Computed values

We ran r2SCAN on monoclinic Hf₀.₅Zr₀.₅O₂ (P21/c) alloyed with Ti at 6.25% of the metal sites (coherent with the (001) plane of the polar phase at -3% biaxial strain, in its own most stable orientation, one SQS supercell (Hf₁₅Zr₁₅Ti₂O₆₄)) (remark: not checked against measurements) and found that its energy relative to the polar orthorhombic Pca2_1 film is -53.3 meV per formula unit.

We ran PBEsol on r²SCAN+rVV10 geometries on a free-standing (001) film of 6 cation layers cut from polar orthorhombic (Pca21) Hf0.5Zr0.5O2 (polar axis c, Hf and Zr in alternate planes, 1×2 cell, with 2 × (OH⁻ added on the positive face and H⁺ added on the negative face), doped with 1 Sr for Hf and 1 O vacancy per 53 Å² cell, dopants in the middle layers) (remark: not checked against measurements; the doped film is only metastable) and found that its doping reaction energy (reactant: rock-salt SrO, by-product: monoclinic HfO₂) is -0.106 eV per Sr.